Computed values

W₄Te₃Se₅ (space group Cm, #8) was studied in r2SCAN+D3(BJ) (remark: doubtful), where its effective mass of electrons equals 0.50 m0.